Computed values

HSE run on m-HfO₂, Co interstitial, charge 0, spin 1/2, about C1 symmetry, nucleus: O with 4 Hf at 2.10 to 2.29 Å, 2.89 Å from the atom with the most spin finished: p-orbital spin population in the atom's PAW sphere = -0.023 electrons
r²SCAN run on amorphous InGaZnO₄ quenched at 270 K/ps, O atom (bonded to 1 In, 1 Ga and 1 Zn; 1.98 Å from the defect) at interstitial H (charge +1; as a hydroxyl; nearest metals Zn at 2.3 Å, In at 2.5 Å, Zn at 2.8 Å, In at 2.9 Å and Zn at 3.1 Å) (remark: such values missed their lab check; a learned potential made the glass) finished: ¹⁷O QCC (C_Q) = 4.82 MHz, asymmetry ηQ of the quadrupole coupling tensor = 0.29